Computed values

Formula	Space group	Case	Functional	Result
KTaO3	Pm-3m	-3.6% biaxial strain in the (001) plane	CHGNet 0.3.0 (machine-learned potential)	total energy per atom referenced to zero strain 51.51 meV/atom; mean in-plane stress σ∥ (positive = tensile) -19.11 GPa
Hf2Au	I4/mmm, tetragonal	+1.6% biaxial strain in the (001) plane	PBE+rVV10L	calculated E_gap 0.00 eV
CaPbSe2	P4/mmm, tetragonal	-	HSE06@PBE	calculated E_gap 0.81 eV
CoNiSi4	P4/mmm	-	DFT (r2SCAN)	ρ × λ parallel to the c axis 15.87 10⁻¹⁶ Ω m²